First-principles data

MoAs2 (molybdenum diarsenide) (No. 36), V_As^0 center (5-fold site), calculated in a cell of 36 atoms
functional: PBEsol
density of states within about 0.4 eV of the Fermi level: 0.487 states/eV per atom